{"formula": "RuTaZr", "sg": "I4mm", "xc": "r2SCAN+SOC", "near-Fermi-level density of states (DOS, window half-width ≈ 0.2 eV) [states/eV per atom]": 0.374, "mean magnitude of the group velocity on the Fermi surface [10⁵ m/s]": 5.832}
{"formula": "ordered RuGa0.5Al0.5", "sg": "P4/mmm", "xc": "GGA-PBEsol", "near-Fermi-level density of states (DOS, window half-width ≈ 0.2 eV) [states/eV per atom]": 0.815, "mean magnitude of the group velocity on the Fermi surface [10⁵ m/s]": 4.594, "G_Hill [GPa]": 111.2, "E_VRH [GPa]": 286.4, "C11 [GPa]": 338.5, "C12 [GPa]": 169.3}
{"formula": "Au2CrO2", "sg": "P-3m1", "case": "(0001) plane strained biaxially by -1%", "xc": "r2SCAN+rVV10", "remark": "doubtful", "near-Fermi-level density of states (DOS, window half-width ≈ 0.2 eV) [states/eV per atom]": 0.374}
{"formula": "CInVZr", "sg": "P-3m1", "xc": "MS-PBEl", "near-Fermi-level density of states (DOS, window half-width ≈ 0.2 eV) [states/eV per atom]": 0.555}
{"formula": "manganese diselenide (MnSe2)", "sg": "P6_3/mmc", "case": "cell parameters taken from VSe2", "measured": "unstrained MnSe2 (pyrite, Pa-3): ordered moment = 5 μB (for Mn)", "xc": "GGA-PBEsol", "near-Fermi-level density of states (DOS, window half-width ≈ 0.2 eV) [states/eV per atom]": 0.772, "spin polarisation of the electronic states near the Fermi level [%]": -18.13, "maximum site-projected spin moment [μ_B]": 3.020}
{"formula": "Ir2NiTi3Zn3", "sg": "P-62m", "xc": "r2SCAN+rVV10", "remark": "doubtful: the average over energy may be far from the value at the Fermi level itself, and can even change the other way", "near-Fermi-level density of states (DOS, window half-width ≈ 0.2 eV) [states/eV per atom]": 0.714}
{"formula": "AsMoPTa", "sg": "Imm2", "xc": "r2SCAN-L", "near-Fermi-level density of states (DOS, window half-width ≈ 0.2 eV) [states/eV per atom]": 0.388, "mean magnitude of the group velocity on the Fermi surface [10⁵ m/s]": 4.603}
{"formula": "MgY3O", "sg": "Pm-3m", "xc": "HSE", "near-Fermi-level density of states (DOS, window half-width ≈ 0.2 eV) [states/eV per atom]": 0.379}
{"formula": "BaSe2Te", "sg": "P4mm", "case": "(001) plane strained biaxially by +1%", "xc": "HSE", "remark": "doubtful: the k-mesh, or the interpolation on it, may be too coarse", "near-Fermi-level density of states (DOS, window half-width ≈ 0.2 eV) [states/eV per atom]": 0.165}
{"formula": "cobalt digermanide (CoGe2)", "sg": "Pnnm", "case": "cell parameters taken from IrGe2", "xc": "GAM", "near-Fermi-level density of states (DOS, window half-width ≈ 0.2 eV) [states/eV per atom]": 0.472, "maximum site-projected spin moment [μ_B]": 0.909}
{"formula": "Cu3SbS4", "sg": "I-42m", "case": "on the lattice of Cu3SbSe4", "xc": "DFT-LDA", "near-Fermi-level density of states (DOS, window half-width ≈ 0.2 eV) [states/eV per atom]": 0.497}
{"formula": "PdCuZn2", "sg": "Fm-3m", "xc": "rSCAN", "near-Fermi-level density of states (DOS, window half-width ≈ 0.2 eV) [states/eV per atom]": 0.291, "mean magnitude of the group velocity on the Fermi surface [10⁵ m/s]": 11.82}
{"formula": "WC-type molybdenum phosphide", "case": "uniaxial strain ∥ [1-100]: +2.4%", "xc": "r2SCAN+SOC", "near-Fermi-level density of states (DOS, window half-width ≈ 0.2 eV) [states/eV per atom]": 0.403, "mean magnitude of the group velocity on the Fermi surface [10⁵ m/s]": 6.008, "E(ε) − E(0) [meV/atom]": 7.415, "uniaxial stress σ (positive in tension) [GPa]": 6.894}
{"formula": "SrCo2Pb2", "sg": "I4/mmm", "xc": "HSE", "near-Fermi-level density of states (DOS, window half-width ≈ 0.2 eV) [states/eV per atom]": 0.244, "G_Hill [GPa]": 36.11, "E_VRH [GPa]": 91.89, "C11 [GPa]": 125.9, "C12 [GPa]": 28.62, "C13 [GPa]": 47.79}
{"formula": "MgBaSi", "sg": "P4/nmm", "xc": "GGA-PBEsol", "near-Fermi-level density of states (DOS, window half-width ≈ 0.2 eV) [states/eV per atom]": 0.776}
{"formula": "CaCuNiSi", "sg": "P-6m2", "xc": "rev-vdW-DF2", "near-Fermi-level density of states (DOS, window half-width ≈ 0.2 eV) [states/eV per atom]": 0.483}
{"formula": "GaBiSe4", "sg": "Cmmm", "xc": "HSE", "remark": "doubtful: it relaxed to a cell whose proportions differ from the given one's by over 8%", "near-Fermi-level density of states (DOS, window half-width ≈ 0.2 eV) [states/eV per atom]": 0.538}
{"formula": "Al4PtRu3", "sg": "Pmmm", "xc": "HSE", "near-Fermi-level density of states (DOS, window half-width ≈ 0.2 eV) [states/eV per atom]": 0.234}
{"formula": "AgAu6Li", "sg": "Cmmm", "case": "uniaxial [010] strain of +1.5%, laterally clamped", "xc": "r²SCAN", "near-Fermi-level density of states (DOS, window half-width ≈ 0.2 eV) [states/eV per atom]": 0.275, "E(ε) − E(0) [meV/atom]": 1.824, "uniaxial stress σ (positive in tension) [GPa]": 2.140}
{"formula": "CaGeNi4P2", "sg": "P4/mmm", "xc": "GGA-PBEsol", "near-Fermi-level density of states (DOS, window half-width ≈ 0.2 eV) [states/eV per atom]": 0.597, "G_Hill [GPa]": 59.11, "E_VRH [GPa]": 156.1, "C11 [GPa]": 245.4, "C12 [GPa]": 78.33, "C13 [GPa]": 106.0}
{"formula": "B2NiPr", "sg": "Amm2", "case": "cell parameters taken from PrNiC2", "xc": "GGA-PBEsol", "near-Fermi-level density of states (DOS, window half-width ≈ 0.2 eV) [states/eV per atom]": 2.203, "mean magnitude of the group velocity on the Fermi surface [10⁵ m/s]": 0.692, "spin polarisation of the electronic states near the Fermi level [%]": 61.26, "maximum site-projected spin moment [μ_B]": 1.573}
{"formula": "AlAu2Ti", "sg": "P6_3/mmc", "xc": "HSE", "near-Fermi-level density of states (DOS, window half-width ≈ 0.2 eV) [states/eV per atom]": 0.446}
{"formula": "Hf2NSn", "sg": "R-3m", "case": "cell parameters taken from Ti2SnN", "xc": "rSCAN", "near-Fermi-level density of states (DOS, window half-width ≈ 0.2 eV) [states/eV per atom]": 0.393, "mean magnitude of the group velocity on the Fermi surface [10⁵ m/s]": 6.879}
{"formula": "Ag5ScSi", "sg": "P4/mmm", "case": "cell parameters taken from ScPt5Si", "xc": "r²SCAN", "near-Fermi-level density of states (DOS, window half-width ≈ 0.2 eV) [states/eV per atom]": 0.518}